Computed values

| formula | space group | functional | CBM effective mass [m₀] |
|---|---|---|---|
| orthorhombic Y4GeO8 | Pnma, #62 | r²SCAN | 0.55 |
| monoclinic K2Mg2Nb4O13 | C2/m, #12 | r²SCAN | 2.60 |
| orthorhombic AgSbSCl2 | Cmcm, #63 | r²SCAN+rVV10 | 0.37 |
| C10H2Ag4O8 | P21/c | r²SCAN+rVV10 | 5.10 |
| Ba2EuPuO6 | P21/c | r²SCAN | 24.00 |
| C14H12FNO2 | Pc | r²SCAN+rVV10 | 40.00 |
| monoclinic Ba2SrAs2 | P2_1/c, #14 | r²SCAN+rVV10 | 1.10 |
| monoclinic CuCd2F8 | C2/m, #12 | r²SCAN | 11.00 |
| triclinic C2H4LiNaO5 | P-1, #2 | r²SCAN+rVV10 | 3.60 |
| monoclinic Cs3Sc2As3 | P2_1/m, #11 | r²SCAN+rVV10 | 2.20 |
| Zn4MnTe4Se | I-4 | r²SCAN+rVV10 | 0.64 |
| monoclinic ScVCl6 | C2/c, #15 | r²SCAN+U+rVV10 | 8.10 |